## calcium platinum zinc germanide (CaPt2ZnGe) [P4/nmm]
PBEsol results
average DOS within approximately ±0.2 eV of the Fermi level: 0.492 states/eV per atom

## aluminum boride (AlB2) [P6/mmm], +2% uniaxial strain along [1-100], other dimensions held
PBEsol results
average DOS within approximately ±0.2 eV of the Fermi level: 0.124 states/eV per atom
energy relative to the unstrained structure: 5.946 meV/atom
longitudinal stress in uniaxial tension (+) or compression (−): 10.87 GPa

## iron iridium rhodium silicide (Fe4IrRhSi2) [P-4m2]
r²SCAN results
average DOS within approximately ±0.2 eV of the Fermi level: 0.382 states/eV per atom
spin polarization near the Fermi level: 13.97 %
maximum local spin moment: 3.034 μ_B
local orbital moment on the most magnetic species: 0.041 μ_B

## titanium palladium nickel silicide (Ti2PdNiSi4) [Pm], -2.4% uniaxial strain along [010]
r2SCAN+rVV10 results
average DOS within approximately ±0.2 eV of the Fermi level: 0.362 states/eV per atom
energy relative to the unstrained structure: 3.196 meV/atom
longitudinal stress in uniaxial tension (+) or compression (−): -1.940 GPa

## TaMoS2Se2 [R3m]
optB88-vdW results
average DOS within approximately ±0.2 eV of the Fermi level: 0.452 states/eV per atom

## TiCo3Al5 [Imm2]
WC results
average DOS within approximately ±0.2 eV of the Fermi level: 0.566 states/eV per atom

## intermetallic TaNbPt3 [P4mm]
OFR2 results
average DOS within approximately ±0.2 eV of the Fermi level: 0.542 states/eV per atom

## hafnium copper fluoride (HfCuF6) [R-3m], on the lattice of HfAgF6
r²SCAN results
average DOS within approximately ±0.2 eV of the Fermi level: 0.523 states/eV per atom
spin polarization near the Fermi level: -100 %
maximum local spin moment: 0.814 μ_B

## strontium platinum silver antimonide (Sr2Pt4AgSb3) [P-4m2], -4.5% uniaxial strain along [001]
rVV10 results
average DOS within approximately ±0.2 eV of the Fermi level: 0.387 states/eV per atom

## MnP-type RhAs, +1.6% uniaxial strain along [001]
MGGAC results
average DOS within approximately ±0.2 eV of the Fermi level: 0.418 states/eV per atom

## La4GeAsSe2 [P2/m]
OFR2 results
average DOS within approximately ±0.2 eV of the Fermi level: 0.284 states/eV per atom

## hafnium zirconium palladium antimonide (Hf3Zr3PdSb2) [P-62m], +1.5% biaxial strain in the (0001) plane
SCAN results
average DOS within approximately ±0.2 eV of the Fermi level: 0.553 states/eV per atom

## calcium lanthanum cobalt arsenide (CaLaCo4As4) [P4/mmm]
WC results
average DOS within approximately ±0.2 eV of the Fermi level: 0.587 states/eV per atom
spin polarization near the Fermi level: 6.84 %
maximum local spin moment: 0.719 μ_B

## intermetallic Fe4MnAl2 [R-3m], at 2 GPa
PBEsol+SOC results
average DOS within approximately ±0.2 eV of the Fermi level: 1.021 states/eV per atom
maximum local spin moment: 2.165 μ_B
maximum absolute m_orb over all atomic sites: 0.053 μ_B

## LuFeGe2 [Cmcm], -3% biaxial strain in the (001) plane
HSE06 results
remark: doubtful: the k-mesh, or the interpolation on it, may be too coarse
average DOS within approximately ±0.2 eV of the Fermi level: 0.515 states/eV per atom

## A15 V3Au [Pm-3n]
HSE06 results
average DOS within approximately ±0.2 eV of the Fermi level: 0.946 states/eV per atom
modulus of rigidity (Hill average): 108.4 GPa
E_VRH: 278.1 GPa
elastic stiffness constant C11: 439.2 GPa
elastic stiffness constant C12: 100.5 GPa
elastic stiffness constant C44: 79.76 GPa

## intermetallic YbZn [Pm-3m], on the lattice of YbPt
TPSS results
average DOS within approximately ±0.2 eV of the Fermi level: 0.425 states/eV per atom
mean carrier speed at the Fermi energy: 7.307 10⁵ m/s

## KrF2 [Fm-3m], at 4 GPa
optPBE-vdW results
remark: doubtful: a missing or small moment may come from starting with too little spin, or none
average DOS within approximately ±0.2 eV of the Fermi level: 2.772 states/eV per atom
mean carrier speed at the Fermi energy: 1.064 10⁵ m/s

## MoReS2Te2 [P-6m2]
rSCAN results
average DOS within approximately ±0.2 eV of the Fermi level: 0.288 states/eV per atom

## intermetallic MnNi7 [Fm-3m], at 4 GPa
HSEsol results
average DOS within approximately ±0.2 eV of the Fermi level: 0.415 states/eV per atom
spin polarization near the Fermi level: -45.68 %
maximum local spin moment: 3.821 μ_B

## D022 Ni3Al
r2SCAN+SOC results
remark: doubtful: the average over energy may be far from the value at the Fermi level itself, and can even change the other way
average DOS within approximately ±0.2 eV of the Fermi level: 1.252 states/eV per atom

## gold silver antimonide (Au5Ag4Sb) [P3m1]
r2SCAN+SOC results
average DOS within approximately ±0.2 eV of the Fermi level: 0.258 states/eV per atom

## intermetallic IrRu5 [Cmmm], at 3 GPa
PBEsol results
average DOS within approximately ±0.2 eV of the Fermi level: 0.960 states/eV per atom

## intermetallic ZrIrGa5 [P4/mmm]
LAK results
average DOS within approximately ±0.2 eV of the Fermi level: 0.327 states/eV per atom